DFT results

Crystal  Space group  Case  Method  Surface energy σ [J/m^2]
Cs7Zn12InSe16  P1  (111) surface  r2SCAN+rVV10  0.5
ordered Na0.125Li1.875O(111) surface  F-43m, #216  -  DFT (r2SCAN)  0.5
CsCl-type HfIr(110) surface  -  -  DFT (PBEsol)  1.6
B5RhZr2(0001) surface  R-3m, #166  -  DFT (r2SCAN)  1.8